H-covered AlN(0001)-2×2 with N adatoms, neutral In atom on Al's site, 1.00 nm² cell | HSE06-D3(BJ)//r²SCAN+rVV10 (remark: its k-points omit Γ, so the gap may be too wide) | calculated gap of the thin slab with its surface states (with In in the third atomic layer): 4.86 eV | highest occupied level of the slab (with In in the third atomic layer, relative to vacuum): -6.84 eV | lowest unoccupied level of the slab (with In in the third atomic layer, relative to vacuum): -1.98 eV | calculated gap of the thin slab with its surface states (with In in the fifth atomic layer): 5.04 eV | highest occupied level of the slab (with In in the fifth atomic layer, relative to vacuum): -6.87 eV | lowest unoccupied level of the slab (with In in the fifth atomic layer, relative to vacuum): -1.83 eV
gaseous BaBr⁻, anion of: barium monobromide | ωB97M-V//ωB97X-D3(BJ) | spin multiplicity of the ground state: 1
bixbyite indium oxide, (O_i–Ti_In) defect complex, charge 0, spin 1/2, on the In site with 6 O at a mean 2.19 Å, about C1 symmetry, nucleus: O with 1 Ti at 2.10 Å, 3 In at 2.12 to 2.23 Å and 1 O at 2.40 Å, 2.4 Å from the atom with the most spin | r²SCAN on HSE06 geometries (remark: this charge is never the stable one; the sign means little, as η is near 1) | CQ(¹⁷O): -0.99 MHz
titanium disilicide (TiSi2) [Fddd], point defect Mg_Si | RPBE on r²SCAN geometries (remark: not checked against measurements) | solution energy of Mg relative to bulk Mg and bulk Si: 1.55 eV
clean Ru(0001) surface, surface Ru atom (bonded to 9 Ru, and to C and Co of the adsorbate; level with the adsorbate-free surface's top heavy atom; one of 2 alike) beside reacted CoCp(CO)2 (split into C6H5CoO (on Ru) and CO (on Ru)), coverage 0.99 per nm² | PBEsol ΔSCF on r²SCAN+rVV10 geometries (remark: its lab check passed, but had no case like this; other products may be lower) | binding energy of the Ru 3d5/2 photoemission line (zero at the Fermi level, calibrated using one measured line): 279.72 eV | Ru 3d5/2 core-level shift with respect to the substrate line: -0.27 eV
the gas-phase dissociative electron attachment e⁻ + IrF → Ir + F⁻ | CCSD(T)//ωB97X-D3(BJ) (remark: not checked against measurements; includes a large, rough spin-orbit shift) | thermochemical onset at 0 K: 0.68 eV
β-Si3N4(0001) with 6.0 NH2 and 6.0 NH per nm², etch step (*N)2(*NH)SiF + CHF3(g) → (*N)2SiF2 + *NH(CHF2) (CHF3 breaking the Si-N back bond (to *NH)), 1.50 nm² cell | transition-state theory on RPBE//r²SCAN+rVV10 (remark: r2SCAN+rVV10 missed its lab check on barriers) | log10(rate/s⁻¹) per free site, from the gas at 1 Torr and 25 °C: -88.7 | log10(rate/s⁻¹) per free site, from the gas at 1 Torr and 250 °C: -50.5 | log10(rate/s⁻¹) per free site, from the gas at 1 Torr and 600 °C: -29.9
H/Si(001)-(2×1) with ε∥ = −3.0%, reaction PH3(g) + H* → PH2* + H2(g) (exchange with a surface group; the two bonds swap partners) at a surface Si atom, 2.22 nm² cell | RPBE//r²SCAN+rVV10 (remark: not checked against measurements) | pre-reaction adsorption energy, negative when bound: 0.23 eV | overall reaction energy, from separated reactants to separated products: -0.05 eV | pre-desorption reaction energy, from separated reactants to adsorbed products: 0.04 eV | desorption energy of the gaseous product: -0.08 eV
thermal ALD recipe for Ir on Ir(111) (Ir(Me-amd)(CO)2 pulse, purge, NH3 pulse, purge), doses: 10 Pa for 2 s then 100 Pa for 10 s, with 5 s purges, Me-amd: N,N'-dimethylacetamidinate | a mean-field microkinetic model on r²SCAN+rVV10//rev-vdW-DF2 (worse than guessing on published processes) (remark: this model missed its lab check; the model has no sink for the precursor's carbon, so any that stays limits growth; near this end, growth that counts as self-limited may still rise with the dose) | ALD window lower temperature limit, 50–400 °C scan: 275 °C
indium gallium zinc oxide (ZnInGaO4) [R3m], point defect P_Ga, ordered model, charge +2, no free-carrier scattering, 1e20 defects/cm³, averaged over directions | HSE06 (partly with r²SCAN force constants) + T-matrix and Boltzmann transport (remark: the same calculation in r2SCAN missed its lab check on dopants that give free carriers; the defect's scattering is probably a little low; the real, disordered material conducts heat much less well) | phonon heat conductivity at a temperature of 200 K: 34.5 W/m-K | phonon heat conductivity at a temperature of 400 K: 15.6 W/m-K | phonon heat conductivity at a temperature of 600 K: 10.1 W/m-K
palladium monosilicide (PdSi) [Pnma], point defect V_Pd | LAK + defect scattering theory (remark: not checked against measurements) | direction-averaged residual resistivity per atomic percent in the dilute limit: 18.0 μΩ cm per at.%
gaseous SbH2(SiH3), name: dihydrido(silyl)antimony | CCSD(T)//ωB97X-D3(BJ) (remark: not checked against measurements) | IE_v: 9.24 eV | adiabatic IP: 8.54 eV